DFT results

HfMoN (P3m1), neutral hafnium-site vacancy, 27-atom cell, from the pure elements; LDA (remark: doubtful: it includes the strain energy of another functional's geometry); E$_{f}$: 4.49 eV
CaMgIn (I4/mmm), neutral In vacancy, 30-atom cell, from the pure elements; MACE-MPA-0 (machine-learned potential); E$_{f}$: 1.13 eV